- exchange reaction Ni(CH2CHCH2)2(g) + Si2H6(g) → NiH(CH2CHCH2)(g) + CH2CHCH2SiH2SiH3(g): ωB97M-V//ωB97X-D3(BJ) (remark: not checked against measurements; the saddle lies below the separated products) 298 K activation enthalpy for the singlet channel measured from the separated-reactant asymptote 63.3 kJ mol⁻¹
- gas-phase reaction In(NMe2)3 → InH(NMe2)2 + MeN=CH2: ωB97M-V//PBE0-D3(BJ) (remark: not checked against measurements) enthalpy of activation, ΔH‡, at T = 298 K for one step 161.2 kJ mol⁻¹, single-step barrier height in Gibbs free energy at 298 K and 1 bar 163 kJ mol⁻¹, single-step barrier height in Gibbs free energy at 500 K and 1 bar 163 kJ mol⁻¹, single-step barrier height in Gibbs free energy at 700 K and 1 bar 163 kJ mol⁻¹
- gas-phase reaction Pb(NEt2)2 → PbH(NEt2) + EtN=CHMe: ωB97M(2)//PBE0-D3(BJ) (remark: not checked against measurements) enthalpy of activation, ΔH‡, at T = 298 K for one step 114.9 kJ mol⁻¹
- gas-phase reaction Sn(NHtBu)4 → Sn(NH2)(NHtBu)3 + Me2C=CH2: r2SCAN-D4//PBE0-D3(BJ) (remark: not checked against measurements) enthalpy of activation, ΔH‡, at T = 298 K for one step 252.8 kJ mol⁻¹
- gas-phase reaction ZnH(NEtMe) → Zn + HNEtMe: r2SCAN-D4//PBE0-D3(BJ) (remark: not checked against measurements) enthalpy of activation, ΔH‡, at T = 298 K for one step 224.9 kJ mol⁻¹
- gas-phase reaction SiMe2(NMe2)2 + NH3 → SiMe2(NH2)(NMe2) + HNMe2: r2SCAN-D4//PBE0-D3(BJ) (remark: not checked against measurements; the barrier from the reactants' complex may be much higher) one-step activation enthalpy at 298 K relative to the separated reactants 123.3 kJ mol⁻¹
- gas-phase reaction Pt(CH3)3Cp → Pt(CH3)2 + cyclo[CH(CH3)CHCHCHCH]: r2SCAN+rVV10//PBE0-D3(BJ) (remark: the same calculation in ωB97M-V missed its lab check on main-group barriers) ΔH‡ at 298 K for one step 191.0 kJ mol⁻¹
- gas-phase reaction WCp2H2 + NH3 → WCpH2(NH2) + CpH: ωB97M-V//PBE0-D3(BJ) in PySCF (remark: not checked against measurements; the barrier from the reactants' complex may be much higher) one-step activation enthalpy at 298 K relative to the separated reactants 197.2 kJ mol⁻¹
- gas-phase reaction SnEtCl3 → SnHCl3 + C2H4: ωB97M-V//PBE0-D3(BJ) (remark: not checked against measurements) enthalpy of activation, ΔH‡, at T = 298 K for one step 313.0 kJ mol⁻¹, single-step barrier height in Gibbs free energy at 298 K and 1 bar 318 kJ mol⁻¹, single-step barrier height in Gibbs free energy at 500 K and 1 bar 320 kJ mol⁻¹, single-step barrier height in Gibbs free energy at 700 K and 1 bar 322 kJ mol⁻¹
- gas-phase reaction AuMe3(PMe3) + NH3 → AuMe2(NH2)(PMe3) + CH4: r2SCAN-D4//PBE0-D3(BJ) (remark: not checked against measurements; the barrier from the reactants' complex may be much higher) one-step activation enthalpy at 298 K relative to the separated reactants 163.0 kJ mol⁻¹
- the gas-phase reaction Hdmap → CH3N(CH3)CH2CHCH2 + H2O, Hdmap: 1-dimethylamino-2-propanol: CCSD(T)//PBE0-D3(BJ) (remark: the same calculation in ωB97M-V missed its lab check on main-group barriers) ΔH‡ at 298 K for one step 277.5 kJ mol⁻¹
- the gas-phase reaction InMe2(NHtBu) → InMe2(NH2) + Me2C=CH2: ωB97M(2)//PBE0-D3(BJ) (remark: not checked against measurements) enthalpy of activation, ΔH‡, at T = 298 K for one step 274.3 kJ mol⁻¹